Computed values

crystal  case  functional  remark  result
clean (100)-oriented TiN surface  reaction RuCpEt(CO)2 → Ru(C5H5)(CO)2* + Et* (RuCpEt(CO)2 = dicarbonyl(cyclopentadienyl)(ethyl)ruthenium) at a full inhibitor layer of butanethiol (bound by BuSH → C4H9S* + ½ H2; 5.6 per nm²), A = 1.78 nm², P = 10 Pa  transition-state theory on rev-vdW-DF2//r2SCAN+rVV10  not checked against measurements; from a constrained structure, not a true saddle; its electronic state is in doubt; the final products' energy is unknown; the reference layer relaxed to a lower form; with estimated vibrations  log10 of the net rate per site in s⁻¹ at 150 °C, ignoring competing reactions -65.4; log10 of the net rate per site in s⁻¹ at 250 °C, ignoring competing reactions -53.0; log10 of the net rate per site in s⁻¹ at 350 °C, ignoring competing reactions -44.5
amorphous SiO2 surface bearing 4.1 OH groups per nm²  reaction [C6H5O3P]H* + Ru(EtCp)2 → [C6H5O3P]Ru(EtCp)* + EtCpH (Ru(EtCp)2 = bis(ethylcyclopentadienyl)ruthenium) at a full inhibitor layer of phenylphosphonic acid (bound by PhPO3H2 + OH* → PC6H6O3* + H2O; 3.4 per nm²), less one molecule per cell,, A = 1.45 nm², P = 10 Pa  transition-state theory on optB88-vdW//r2SCAN+rVV10  not checked against measurements; an unconfirmed saddle; one patch of a glass that a learned potential made; the separated products may be too high; the slab has a lower form; with estimated vibrations  log10 of the net rate per site in s⁻¹ at 150 °C, ignoring competing reactions -19.3; log10 of the net rate per site in s⁻¹ at 250 °C, ignoring competing reactions -16.3; log10 of the net rate per site in s⁻¹ at 350 °C, ignoring competing reactions -14.2
amorphous Al2O3 surface bearing 7.2 OH groups per nm²  reaction O-H* + MoO2(acac)2 → O-MoO2(acac)* + Hacac (MoO2(acac)2 = bis(acetylacetonato)dioxomolybdenum) at a full inhibitor layer of acetic acid (bound by AcOH + OH* → C2H3O2* + H2O; 5.4 per nm²), A = 1.11 nm², P = 10 Pa  transition-state theory on r2SCAN+rVV10  not checked against measurements; crowded by its periodic images; one patch of a glass that a learned potential made; the inhibitors move aside, over an unknown barrier; the reference layer relaxed to a lower form; the slab has a lower form; with estimated vibrations  log10 of the net rate per site in s⁻¹ at 150 °C, ignoring competing reactions -26.0; log10 of the net rate per site in s⁻¹ at 250 °C, ignoring competing reactions -21.9; log10 of the net rate per site in s⁻¹ at 350 °C, ignoring competing reactions -19.1
bare Cu(111)  reaction Ta(NMe2)5 → C10H29N5Ta* + H* (by C-H scission; Ta(NMe2)5 = pentakis(dimethylamido)tantalum) at a full inhibitor layer of aniline (bound by aniline → C6H6N* + ½ H2; 5.4 per nm²), less one molecule per cell,, 1.48 nm² cell, gas at 10 Pa  transition-state theory on rev-vdW-DF2//r2SCAN+rVV10  not checked against measurements; from a constrained structure, not a true saddle; the final products' energy is unknown; with estimated vibrations  log10 of the net rate per site in s⁻¹ at 150 °C, ignoring competing reactions -39.3; log10 of the net rate per site in s⁻¹ at 250 °C, ignoring competing reactions -32.1; log10 of the net rate per site in s⁻¹ at 350 °C, ignoring competing reactions -27.2
amorphous HfO2 (6.7 OH/nm²) after the reaction O-H* + Ru(PhEt)(Et-chd) → O-Ru(PhEt)(Et-chd·H)*  reaction Ru(PhEt)(Et-chd·H)* + H2 → RuH(PhEt)(Et-chd·H)* + H* (with that H on an atom that held the fragment), A = 1.19 nm², P = 10 Pa  transition-state theory on ωB97M-V//r2SCAN+rVV10  not checked against measurements; a lower path may exist; one patch of a glass that a learned potential made; the precursor's own reaction is doubtful; the product can fall back, so it assumes a further step that takes 1 s; with estimated vibrations  log10 of the net rate per site in s⁻¹ at 150 °C, ignoring competing reactions -25.3; log10 of the net rate per site in s⁻¹ at 250 °C, ignoring competing reactions -22.5; log10 of the net rate per site in s⁻¹ at 350 °C, ignoring competing reactions -20.6; log10 of the net rate per site in s⁻¹ at 450 °C, ignoring competing reactions -19.2
bare platinum(111)  reaction Ru(tmm)(CO)3 → Ru(tmm)(CO)2* + CO* (Ru(tmm)(CO)3 = tricarbonyl(trimethylenemethane)ruthenium) at a full inhibitor layer of acetic acid (bound by AcOH → C2H3O2* + ½ H2; 7.2 per nm²), A = 1.67 nm², P = 10 Pa  transition-state theory on optB88-vdW//r2SCAN+rVV10  not checked against measurements; from a constrained structure, not a true saddle; the final products' energy is unknown; the inhibitors move aside, over an unknown barrier; with estimated vibrations  log10 of the net rate per site in s⁻¹ at 150 °C, ignoring competing reactions -40.7; log10 of the net rate per site in s⁻¹ at 250 °C, ignoring competing reactions -33.3; log10 of the net rate per site in s⁻¹ at 350 °C, ignoring competing reactions -28.2
bare cobalt(0001)  reaction CoCp(CO)2 → Co(C5H5)(CO)* + CO* (CoCp(CO)2 = dicarbonyl(cyclopentadienyl)cobalt), A = 0.84 nm², P = 10 Pa  transition-state theory on r2SCAN+rVV10  this method missed its lab check on sticking probabilities; with estimated vibrations  log10 of the net rate per site in s⁻¹ at 150 °C, ignoring competing reactions 4.3; log10 of the net rate per site in s⁻¹ at 250 °C, ignoring competing reactions 4.2; log10 of the net rate per site in s⁻¹ at 350 °C, ignoring competing reactions 4.1; log10 of the net rate per site in s⁻¹ at 450 °C, ignoring competing reactions 3.9
amorphous Ta2O5 surface bearing 4.7 OH groups per nm²  reaction C2H5O* + H2O → EtOH + OH* at a full inhibitor layer of ethanol (bound by EtOH + OH* → C2H5O* + H2O; 4.7 per nm²), A = 1.27 nm², P = 10 Pa  transition-state theory on ωB97M-V//r2SCAN+rVV10  r2SCAN+rVV10 missed its lab check on layers' densities and losses; one patch of a glass that a learned potential made; the loss may only thin the layer; the slab has a lower form  log10 of the net rate per site in s⁻¹ at 150 °C, ignoring competing reactions 0.1; log10 of the net rate per site in s⁻¹ at 250 °C, ignoring competing reactions 0.2; log10 of the net rate per site in s⁻¹ at 350 °C, ignoring competing reactions 0.3; log10 of the net rate per site in s⁻¹ at 450 °C, ignoring competing reactions 0.4
bare molybdenum(110)  reaction Ru(cymene)(chd) → Ru(chd)* + cymene* (Ru(cymene)(chd) = (1,3-cyclohexadiene)(p-cymene)ruthenium), A = 1.12 nm², P = 10 Pa  transition-state theory on rev-vdW-DF2//r2SCAN+rVV10  this method missed its lab check on sticking probabilities; a by-product's leaving isn't counted; a higher saddle may lie on the way; crowded by its periodic images; the adsorbed molecule has a nearly broken bond; the product can fall back, so it assumes a further step that takes 1 s; with estimated vibrations  log10 of the net rate per site in s⁻¹ at 150 °C, ignoring competing reactions -18.4; log10 of the net rate per site in s⁻¹ at 250 °C, ignoring competing reactions -14.6; log10 of the net rate per site in s⁻¹ at 350 °C, ignoring competing reactions -11.9; log10 of the net rate per site in s⁻¹ at 450 °C, ignoring competing reactions -10.0
amorphous Si3N4 surface with 4.3 NH2 nm⁻² and 4.3 NH nm⁻²  reaction C4H11O3Si* + H2O → Si(nBu)(OH)3 + OH* at a full inhibitor layer of butyltrihydroxysilane (bound by Si(nBu)(OH)3 + NH2* → SiC4H11O3* + NH3; 3.4 per nm²), A = 1.16 nm², P = 10 Pa  transition-state theory on ωB97M-V//r2SCAN+rVV10  r2SCAN+rVV10 missed its lab check on layers' densities and losses; its edge-sharing tetrahedra may be unusually reactive; one patch of a glass that a learned potential made; the slab has a lower form  log10 of the net rate per site in s⁻¹ at 150 °C, ignoring competing reactions -15.8; log10 of the net rate per site in s⁻¹ at 250 °C, ignoring competing reactions -12.9; log10 of the net rate per site in s⁻¹ at 350 °C, ignoring competing reactions -10.8; log10 of the net rate per site in s⁻¹ at 450 °C, ignoring competing reactions -9.3
bare W(110)  reaction HfCpCl3 → Hf(C5H5)Cl2* + Cl* (HfCpCl3 = trichloro(cyclopentadienyl)hafnium) at a full inhibitor layer of butanethiol (bound by BuSH → C4H9S* + ½ H2; 6.1 per nm²), 1.48 nm² cell, gas at 10 Pa  transition-state theory on rev-vdW-DF2//r2SCAN+rVV10  not checked against measurements; from a constrained structure, not a true saddle; its electronic state is in doubt; the final products' energy is unknown; with estimated vibrations  log10 of the net rate per site in s⁻¹ at 150 °C, ignoring competing reactions -66.5; log10 of the net rate per site in s⁻¹ at 250 °C, ignoring competing reactions -54.2; log10 of the net rate per site in s⁻¹ at 350 °C, ignoring competing reactions -45.7
bare ruthenium(0001)  reaction C3H7O* + H2 → iPrOH + H* at a full inhibitor layer of isopropanol (bound by iPrOH → C3H7O* + ½ H2; 3.8 per nm²), A = 1.57 nm², P = 10 Pa  transition-state theory on r2SCAN+rVV10  this method missed its lab check on layers' densities and losses; a lower path may exist; the adsorbed molecule has a nearly broken bond; the loss may only thin the layer  log10 of the net rate per site in s⁻¹ at 150 °C, ignoring competing reactions 0.1; log10 of the net rate per site in s⁻¹ at 250 °C, ignoring competing reactions 0.6; log10 of the net rate per site in s⁻¹ at 350 °C, ignoring competing reactions 1.0; log10 of the net rate per site in s⁻¹ at 450 °C, ignoring competing reactions 1.3
clean distorted cubic-phase TaN(100)  reaction Ta(NMe2)5 → Ta(NMe2)4* + NMe2* (Ta(NMe2)5 = pentakis(dimethylamido)tantalum) at a full inhibitor layer of acetic acid (bound by AcOH → C2H3O2* + ½ H2; 5.2 per nm²), less one molecule per cell,, A = 1.54 nm², P = 10 Pa  transition-state theory on optB88-vdW//r2SCAN+rVV10  not checked against measurements; a product has no bond to the surface, and might desorb; from a constrained structure, not a true saddle; its electronic state is in doubt; the ideal slab's distortion is peculiar to this cell; the product can fall back, so it assumes a further step that takes 1 s; with estimated vibrations  log10 of the net rate per site in s⁻¹ at 150 °C, ignoring competing reactions -12.3; log10 of the net rate per site in s⁻¹ at 250 °C, ignoring competing reactions -11.0; log10 of the net rate per site in s⁻¹ at 350 °C, ignoring competing reactions -10.5
amorphous MoO3 with an OH density of 4.1 nm⁻², as a model of native Mo oxide  reaction O-H* + HfCl4 → O-HfCl3* + HCl at a full inhibitor layer of ethanol (bound by EtOH + OH* → C2H5O* + H2O; 3.4 per nm²), A = 1.46 nm², P = 10 Pa  transition-state theory on HSE06-D3(BJ)//r2SCAN+rVV10  not checked against measurements; a structure isn't fully relaxed; from a constrained structure, not a true saddle; one patch of a glass that a learned potential made; the separated products may be too high; with estimated vibrations  log10 of the net rate per site in s⁻¹ at 150 °C, ignoring competing reactions -4.6; log10 of the net rate per site in s⁻¹ at 250 °C, ignoring competing reactions -0.6; log10 of the net rate per site in s⁻¹ at 350 °C, ignoring competing reactions 1.6
Co native oxide surface model: wurtzite CoO(0001), 5.7 OH/nm², all bridging  reaction RuCpEt(CO)2 → C9H9O2Ru* + H* (by C-H scission; RuCpEt(CO)2 = dicarbonyl(cyclopentadienyl)(ethyl)ruthenium), A = 1.40 nm², P = 10 Pa  transition-state theory on optB88-vdW//r2SCAN+rVV10  r2SCAN+rVV10 missed its lab check on sticking probabilities; a by-product's leaving isn't counted; a lower path may exist; the product can fall back, so it assumes a further step that takes 1 s; this method nearly closes the oxide's gap; with estimated vibrations  log10 of the net rate per site in s⁻¹ at 150 °C, ignoring competing reactions -8.3; log10 of the net rate per site in s⁻¹ at 250 °C, ignoring competing reactions -9.6; log10 of the net rate per site in s⁻¹ at 350 °C, ignoring competing reactions -10.4; log10 of the net rate per site in s⁻¹ at 450 °C, ignoring competing reactions -11.0
MoO2Br2-reacted amorphous WO3 (4.1 OH/nm², tungsten native-oxide model), i.e. after O-H* + MoO2Br2 → O-MoO2Br* + HBr  reaction MoO2Br* + H2 → MoHOBr(OH)*, A = 1.46 nm², P = 10 Pa  transition-state theory on HSE06-D3(BJ)//r2SCAN+rVV10  not checked against measurements; one patch of a glass that a learned potential made; the product can fall back, so it assumes a further step that takes 1 s; with estimated vibrations  log10 of the net rate per site in s⁻¹ at 150 °C, ignoring competing reactions -13.3; log10 of the net rate per site in s⁻¹ at 250 °C, ignoring competing reactions -12.7; log10 of the net rate per site in s⁻¹ at 350 °C, ignoring competing reactions -12.5; log10 of the net rate per site in s⁻¹ at 450 °C, ignoring competing reactions -12.4
non-crystalline RuO2 skin on Ru(0001) carrying 3.8 OH groups per nm² (native oxide of ruthenium, modelled)  reaction O-H* + HfCp2Cl2 → O-Hf(C5H5)2Cl* + HCl (HfCp2Cl2 = dichlorobis(cyclopentadienyl)hafnium), A = 1.57 nm², P = 10 Pa  transition-state theory on optB88-vdW//r2SCAN+rVV10  r2SCAN+rVV10 missed its lab check on sticking probabilities; a lower path may exist; includes a rearrangement of the surface; its electronic state is in doubt; one patch of a glass that a learned potential made  log10 of the net rate per site in s⁻¹ at 150 °C, ignoring competing reactions 4.1; log10 of the net rate per site in s⁻¹ at 250 °C, ignoring competing reactions 4.1; log10 of the net rate per site in s⁻¹ at 350 °C, ignoring competing reactions 4.0; log10 of the net rate per site in s⁻¹ at 450 °C, ignoring competing reactions 3.9
bare rhodium(111)  reaction Hf(NMe2)4 → Hf(NMe2)3* + NMe2* (Hf(NMe2)4 = tetrakis(dimethylamido)hafnium) at a full inhibitor layer of aniline (bound by aniline → C6H6N* + ½ H2; 3.0 per nm²), A = 0.99 nm², P = 10 Pa  transition-state theory on rev-vdW-DF2//r2SCAN+rVV10  not checked against measurements; an unconfirmed saddle; its electronic state is in doubt; r2SCAN+rVV10's magnetism here may be an artefact; the inhibitors move aside, over an unknown barrier; the product can fall back, so it assumes a further step that takes 1 s; with estimated vibrations  log10 of the net rate per site in s⁻¹ at 150 °C, ignoring competing reactions -17.1; log10 of the net rate per site in s⁻¹ at 250 °C, ignoring competing reactions -17.7; log10 of the net rate per site in s⁻¹ at 350 °C, ignoring competing reactions -18.1
a-Si2N2O with NH2, OH and NH surface densities of 1.7, 3.4 and 3.4 nm⁻²  reaction O-H* + Hf(MeCp)2Me(OMe) → O-Hf(MeCp)2Me* + MeOH (Hf(MeCp)2Me(OMe) = methoxo(methyl)bis(methylcyclopentadienyl)hafnium), A = 1.18 nm², P = 10 Pa  transition-state theory on optB88-vdW//r2SCAN+rVV10  r2SCAN+rVV10 missed its lab check on sticking probabilities; its edge-sharing tetrahedra may be unusually reactive; one patch of a glass that a learned potential made; the slab has a lower form  log10 of the net rate per site in s⁻¹ at 150 °C, ignoring competing reactions 3.4; log10 of the net rate per site in s⁻¹ at 250 °C, ignoring competing reactions 2.5; log10 of the net rate per site in s⁻¹ at 350 °C, ignoring competing reactions 1.5; log10 of the net rate per site in s⁻¹ at 450 °C, ignoring competing reactions 0.8
hydroxylated hexagonal La2O3(0001), with 10.0 OH per nm²  reaction [C6H6N]* + Ru(EtCp)2 → EtCp* + [C6H6N]Ru(EtCp) (Ru(EtCp)2 = bis(ethylcyclopentadienyl)ruthenium) at a full inhibitor layer of aniline (bound by aniline + OH* → C6H6N* + H2O; 3.3 per nm²), 1.20 nm² cell, gas at 10 Pa  transition-state theory on r2SCAN+rVV10  not checked against measurements; from a constrained structure, not a true saddle; the final products' energy is unknown; the slab has a lower form; the surface has many forms, and lower ones may exist; with estimated vibrations  log10 of the net rate per site in s⁻¹ at 150 °C, ignoring competing reactions -59.6; log10 of the net rate per site in s⁻¹ at 250 °C, ignoring competing reactions -48.5; log10 of the net rate per site in s⁻¹ at 350 °C, ignoring competing reactions -41.0
hydroxylated m-ZrO2(-111) surface (4.5 bridging OH/nm²)  reaction O-H* + MoO2Cl2 → O-MoO2Cl* + HCl at a full inhibitor layer of (dimethylamino)trimethylsilane (bound by SiMe3(NMe2) + H* → SiC3H9* + C2H7N; 3.0 per nm²), A = 1.33 nm², P = 10 Pa  transition-state theory on r2SCAN+rVV10  not checked against measurements; from a constrained structure, not a true saddle; the top may be a constrained point on the way into the layer; with estimated vibrations  log10 of the net rate per site in s⁻¹ at 250 °C, ignoring competing reactions -10.5; log10 of the net rate per site in s⁻¹ at 400 °C, ignoring competing reactions -8.5; log10 of the net rate per site in s⁻¹ at 550 °C, ignoring competing reactions -7.2
(OH + H)/Si(100)-(2×1) (1 OH and 1 H per dimer, all OH on the same side of the row)  reaction O-H* + HfCp(NMe2)3 → O-Hf(C5H5)(NMe2)2* + HNMe2 (HfCp(NMe2)3 = (cyclopentadienyl)tris(dimethylamido)hafnium), A = 1.18 nm², P = 10 Pa  transition-state theory on rev-vdW-DF2//r2SCAN+rVV10  this method missed its lab check on sticking probabilities  log10 of the net rate per site in s⁻¹ at 150 °C, ignoring competing reactions 4.1; log10 of the net rate per site in s⁻¹ at 250 °C, ignoring competing reactions 4.1; log10 of the net rate per site in s⁻¹ at 350 °C, ignoring competing reactions 3.7; log10 of the net rate per site in s⁻¹ at 450 °C, ignoring competing reactions 3.0
OH-terminated wurtzite ZnO(0001) with a bridging hydroxyl density of 5.6 nm⁻²  reaction MoCl5 → MoCl4* + Cl* at a full inhibitor layer of aniline (bound by aniline + OH* → C6H6N* + H2O; 4.9 per nm²), less one molecule per cell,, A = 1.44 nm², P = 10 Pa  transition-state theory on optB88-vdW//r2SCAN+rVV10  not checked against measurements; from a constrained structure, not a true saddle; in the adsorbed product the ligand only bridges to the surface; other bonds change too; the adsorbed precursor is ionized, so this holds only at about one per cell; the inhibitors move aside, over an unknown barrier; the polar slab has an unscreened field; the product can fall back, so it assumes a further step that takes 1 s; the top may be a constrained point on the way into the layer; the top of the way in, as none of the reaction's own was located; with estimated vibrations  log10 of the net rate per site in s⁻¹ at 250 °C, ignoring competing reactions -5.8; log10 of the net rate per site in s⁻¹ at 400 °C, ignoring competing reactions -7.8; log10 of the net rate per site in s⁻¹ at 550 °C, ignoring competing reactions -9.0
4H-SiC(0001), with one H on each top Si atom  reaction Si-H* + MoF6 → Si-MoF5* + HF, 0.98 nm² cell, gas at 10 Pa  transition-state theory on HSE06-D3(BJ)//r2SCAN+rVV10  r2SCAN+rVV10 missed its lab check on sticking probabilities; an electron probably moves on adsorption; its electronic state is in doubt; on the hexagonally stacked one of this polytype's two terraces; with estimated vibrations  log10 of the net rate per site in s⁻¹ at 150 °C, ignoring competing reactions -23.2; log10 of the net rate per site in s⁻¹ at 250 °C, ignoring competing reactions -18.8; log10 of the net rate per site in s⁻¹ at 350 °C, ignoring competing reactions -15.7; log10 of the net rate per site in s⁻¹ at 450 °C, ignoring competing reactions -13.5